Calculated properties

formula  case  method  remark  result
Cd-substituted GaAlAs₂ (P-4m2, 3.12% of Al atoms replaced, dopant density 3.4×10²⁰ cm⁻³)  non-SOC calculation, ordered alloy host at its undoped r2SCAN lattice constants, periodic neutral impurity array  LAK on r2SCAN geometries  not checked against measurements  doping shift ΔEv of the lowest-energy component of the split VB edge -0.277 eV; lowest-sublevel spectral weight of the split valence band edge Ev 18 %; shift of the second-lowest VBM sublevel (doped − undoped) 0.108 eV; share of the valence-band-edge spectral weight in the second-lowest split level 80 %
wz-CdSe (P6_3mc) with 1.39% Br substitution on the Se sublattice, 2.4×10²⁰ cm⁻³  periodically arranged neutral impurities, cell dimensions from r2SCAN+rVV10 for the undoped crystal, no spin-orbit interaction  TASK on r2SCAN geometries  not checked against measurements  doping shift ΔEv of the lowest-energy component of the split VB edge -0.258 eV; lowest-sublevel spectral weight of the split valence band edge Ev 7 %; shift of the second-lowest VBM sublevel (doped − undoped) -0.002 eV; share of the valence-band-edge spectral weight in the second-lowest split level 91 %
2H-MoSe2 (P63/mmc) with O on 6.25% of the Se sites (2.0×10²¹ cm⁻³)  bulk layered crystal, periodic array of neutral dopants, at the undoped r2SCAN+rVV10 lattice, no spin-orbit coupling  LAK on r2SCAN+rVV10 geometries  not checked against measurements  doping shift ΔEv of the lowest-energy component of the split VB edge -0.632 eV; lowest-sublevel spectral weight of the split valence band edge Ev 11 %; shift of the second-lowest VBM sublevel (doped − undoped) 0.164 eV; share of the valence-band-edge spectral weight in the second-lowest split level 83 %
3C-SiC:Zn (F-43m, [Zn] = 3.0×10²¹ cm⁻³, 6.25% of C sites)  without spin-orbit coupling, periodic arrangement of neutral dopant atoms, undoped bulk r2SCAN cell dimensions  LAK on r2SCAN geometries  not checked against measurements; the valence band edge is ill-defined  ΔE on doping, lowest split VBM level (majority spin) -0.538 eV; spectral weight of the lowest majority-spin VBM-derived level 64 %; dopant-induced shift ΔE of the second-lowest sublevel of the majority-spin valence-band edge 1.668 eV; spectral weight of the next-to-lowest majority-spin level formed by the splitting of the top of the valence band 29 %